First-principles data

LDA run on wurtzite GaN:Si with 18.8% cation-site substitution and 6.25% of cation sites vacant for charge compensation, unstressed, disorder represented by a single Ga36Si9N48 quasirandom cell (remark: the same calculation in r2SCAN+rVV10 missed its lab check) finished: ε∞,⊥ = 5.33, ε∞,∥ = 5.48
GGA-PBEsol run on wurtzite GaN co-doped with Mg (8.33% of cation sites) and Si (8.33% of cation sites), unstressed, disorder represented by a single Ga40Mg4Si4N48 quasirandom cell (remark: the same calculation in r2SCAN+rVV10 missed its lab check) finished: ε∞,⊥ = 5.66, ε∞,∥ = 5.86